DFT results

Calculations on an O atom (bonded to 2 In and 2 Zn; 3.87 Å from the defect) at interstitial H (charge +1; as a hydroxyl; nearest metals Zn at 2.4 Å, In at 2.6 Å, Zn at 2.6 Å, Ga at 2.7 Å and In at 2.8 Å) in a-InGaZnO (In:Ga:Zn = 2:1:1) with r²SCAN (remark: such values missed their lab check; a learned potential made the glass; includes a lasting rearrangement of the glass) yield a quadrupole coupling C_Q of ¹⁷O of 3.53 MHz and a field-gradient asymmetry η of 0.29.
Calculations on the gas-phase reaction HfHCl3 → HfCl3 + H with PBE0-D3(BJ) yield a Hf-H distance to the leaving ligand in the reactant of 1.811 Å, a total Wiberg-Mayer bond order to the leaving ligand of 0.86, a relaxed force constant of the bond that breaks of 187 N/m, a Bader charge on the leaving ligand in the reactant of -0.51 e and an electronic dissociation energy to unrelaxed fragments of 332 kJ/mol.
Calculations on a free-standing (111) nanofilm (thickness 3.01 nm) of cubic ruthenium monoaluminide (RuAl) (Pm-3m) (35 atomic layers, both faces Al-terminated) with r²SCAN yield a density of states at the Fermi level of 0.828 states/(eV atom).
With r²SCAN, we obtain for CaCu5-type SrCu5 (P6/mmm) (remark: not checked against measurements) an electron-phonon coupling constant λ of 0.308, a transport electron-phonon coupling constant λ_tr (along a) of 0.283, a transport electron-phonon coupling constant λ_tr (along c) of 0.336 and a logarithmic average phonon energy ω_log of 13.5 meV.
With DLPNO-CCSD(T)/CBS//B3LYP-D4 plus ωB97M-V/SMD solvation, we obtain for the breaking of the Si–C bond in Si(OH)3-CH2SiH3 (model cluster for SiC or SiCO) by aqueous HF (1 further explicit water, etchant at 1 mol/L, dissociative path) (remark: this method missed its lab check; the change with temperature is unreliable) a log10 of the Eyring rate per bond in s⁻¹ (80 °C, 1 mol/L of etchant) of -14.4.
Calculations on the reaction BuCCH → C6H10* (in which the surface's Si-N bond parts; BuCCH = 1-hexyne) on amorphous Si3N4 with 4.3 NH2 and 4.3 NH per nm² (1.16 nm² cell, gas at 10 Pa) with transition-state theory on r²SCAN+rVV10 (remark: this method missed its lab check on sticking probabilities; its edge-sharing tetrahedra may be unusually reactive; one patch of a glass that a learned potential made; the slab has a lower form; with estimated vibrations) yield a log10 of the prefactor of the reaction from the adsorbed state in s⁻¹ (250 °C) of 12.1 and a log10 of the rate constant of the reaction from the adsorbed state in s⁻¹ (250 °C) of -9.8.
With ωB97M-V//ωB97X-D3(BJ), we obtain for the gas-phase dissociation Hf(NMe2)2(OMe)⁻ → Hf(NMe2)2 + OCH3⁻ (remark: not checked against measurements) a dissociation energy at 0 K of 3.57 eV.
With r²SCAN+rVV10, we obtain for (2,4-dimethylpentadienyl)(ethylcyclopentadienyl)ruthenium adsorbed on TiN(111), with a full layer of O in the places of the next N (coverage 1.08 per nm², intact) (remark: not checked against measurements; an idealized termination; a bond of the surface opens) an adsorption energy (negative if bound) of -1.49 eV.
With B3LYP-D4/C-PCM, we obtain for the first transition state in the aqueous oxidation of the Si-Si bond of Si(OH)3-SiH3 (a cluster model of silicon) by H2O2 (4 further explicit waters, etchant at 1 mol/L, multistep oxidation; at this point: Si-O forms and H transfer) a Si-Si distance (bond to the leaving group) of 2.364 Å, a magnitude of the imaginary frequency of 432 cm-1, a Si-O distance (forming bond) of 1.978 Å and an angle between the forming bond and the bond to the leaving group of 82 degrees.
Calculations on Al replacing Y in bixbyite yttrium(III) oxide (on the 8a site with 6 O neighbours at a mean 2.28 Å) with HSE (remark: the carriers may be the host's own; a charge may not be stable; the host's gap may be too narrow) yield a transition level above valence band (+2/0) of 0.89 eV and a transition level below conduction band (+2/0) of 4.76 eV.
With ωB97M-V//r²SCAN+rVV10, we obtain for InCl3 adsorbed on Si(100)-(2×1) with one OH and one H per dimer, all OH on the same side of the row (coverage 0.85 per nm², intact) (remark: not checked against measurements; counts from the monomer, though the vapour can be largely dimers) an adsorption energy (negative if bound) of -1.54 eV.
Calculations on hydrogen interstitial defect in amorphous In-Ga-Zn oxide of metal composition In:Ga:Zn = 4:1:1 (174-atom sample no. 2, Fermi level at the conduction band minimum, against ½H2) with HSE (remark: a learned potential made the glass; not checked against measurements; includes a lasting rearrangement of the glass) yield a formation energy at the most stable site (charge -1, as a hydroxyl beside two trapped electrons) of 0.34 eV.
Calculations on an Al atom (bonded to H and N, and to 2 Ni of the surface) of intact adsorbed AlH3(NMe3) on bare (110) face of NiAl (coverage 1.08 per nm²) with RPBE ΔSCF on r²SCAN+rVV10 geometries (remark: its lab check passed, but had no case like this) yield a core-level Al 2p3/2 binding-energy shift (relative to the substrate's own line) of 0.79 eV.
With PBEsol ΔSCF on r²SCAN+rVV10 geometries, we obtain for an O atom (in a molecule with no bond to the surface; bonded to H and C; accepting an H bond from O, donating an H bond to O) of intact adsorbed EtOH on amorphous SiO2 with 4.1 OH per nm² (coverage 0.69 per nm²) (remark: its lab check passed, but had no case like this; one small patch, and a learned potential made the glass; the surface is metastable, as it has a lower form) a core-level O 1s binding energy (from the vacuum level of the adsorbate-free surface, calibrated to one measured line) of 538.58 eV and a core-level O 1s binding-energy shift (relative to the substrate's own line) of 0.42 eV.
With r²SCAN+rVV10 on rescaled rev-vdW-DF2 geometries, we obtain for substitutional O on the Si site 2.3 Å below the Mo/Si-terminated (110) surface of tetragonal MoSi2 (remark: the same calculation in rev-vdW-DF2 missed its lab check on pure metals) a substitution energy (O taken from gaseous H2O minus H2, Si returned to solid Si) of 3.64 eV and a segregation energy (from the like site 4.5 Å deep, negative if this site is favored) of -0.27 eV.
With r²SCAN-D4//ωB97X-D3(BJ), we obtain for gaseous Ru(OMe)⁻ (quintet, anion of: methoxoruthenium) (remark: the triplet is spin-contaminated, so the true gap may differ much; a ground state's spin is unsure) an electronic energy of the triplet relative to the quintet of 0.23 eV.
Calculations on a freestanding Hf0.5Zr0.5O2 membrane with (111) faces and 5 cation layers, derived from the monoclinic P21/c polymorph (Hf and Zr in alternate planes, 1×2 cell, bare) with PBEsol on r²SCAN+rVV10 geometries (remark: not checked against measurements) yield a surface energy (mean of both faces) of 1.34 J/m2, an energy relative to the bulk monoclinic (P21/c) phase of 409.5 meV per cation and a magnitude of the difference between its faces' vacuum levels of 0.01 eV.
Calculations on Si replacing As in indium monoarsenide (InAs) (charge -1, no free-carrier scattering, 1e20 defects/cm³) with HSE06 (partly with r²SCAN force constants) + T-matrix and Boltzmann transport (remark: the same calculation in r2SCAN missed its lab check on dopants that give free carriers; the defect's scattering is probably a little low) yield a reduction of the lattice thermal conductivity at 300 K of 14 % and an added thermal resistivity at 300 K of 5.8 m K/kW.
With harmonic transition-state theory on optB88-vdW//rev-vdW-DF2, we obtain for the dissociation of adsorbed H2 into 2 H adatoms on Mo(110) with C6H6 preadsorbed at 2.3 nm⁻² (1.75 nm² cell) (remark: the same calculation in rev-vdW-DF2 missed its lab check on clean surfaces' barriers) a log10 of the backward rate constant in s⁻¹ (300 °C, per site at unit coverages) of 5.3 and a log10 of the reaction probability per collision from the gas (300 °C, if the layer doesn't block it) of 0.0.
With HSE, we obtain for Cr replacing Li in ferroelectric lithium metaniobate (R3c) a distance from the Cr atom to its nearest neighbour, O (charge +2) of 1.98 Å, a displacement of the Cr atom from the lattice site (charge +2) of 0.22 Å, a distance from the Cr atom to its nearest neighbour, O (charge +1) of 1.97 Å and a displacement of the Cr atom from the lattice site (charge +1) of 0.22 Å.
With ωB97X-D3(BJ), we obtain for gaseous ZrF(NH2) (name: amidofluorozirconium) (remark: a ground state's spin is unsure) a Zr-F distance of 1.928 Å, a Zr-N distance of 2.033 Å and a F-Zr-N angle of 130 degrees.
Calculations on the breakup of the free negative ion GaFI2⁻ into GaI2⁻ and F fragments with ωB97M-V//ωB97X-D3(BJ) (remark: not checked against measurements) yield a dissociation energy at 0 K of 3.87 eV.
With LAK + Boltzmann transport with a constant relaxation time, we obtain for monoclinic Ba1 Sb2 (P21/m) (r2SCAN structure, axes b < a < c) (remark: the same calculation in r2SCAN missed its lab check on Hall coefficients for a constant mean free path; without dispersion, so weakly bound layers or chains may lie too far apart; its Fermi surface is small, so slight doping could change this greatly) an ordinary weak-field Hall coefficient at 295 K (negative if electron-like) (averaged over directions) of -678 ×10⁻¹⁰ m³/C.
With unimolecular rate theory on r²SCAN-D4//PBE0-D3(BJ), we obtain for gaseous CH3CH2CH2CH2CH3 (10 Pa in 100 Pa of N2) (remark: the same calculation in ωB97M-V missed its lab check on main-group rates; faster routes may be missing) a log10 of an upper bound on the total one-step unimolecular decomposition rate in s⁻¹ (100 °C) of -24.8, a log10 of an upper bound on the total one-step unimolecular decomposition rate in s⁻¹ (200 °C) of -15.1, a log10 of an upper bound on the total one-step unimolecular decomposition rate in s⁻¹ (300 °C) of -8.8, a log10 of an upper bound on the total one-step unimolecular decomposition rate in s⁻¹ (400 °C) of -4.3 and a temperature at which an upper bound on the total one-step unimolecular decomposition rate reaches 0.01 s⁻¹ of 470 °C.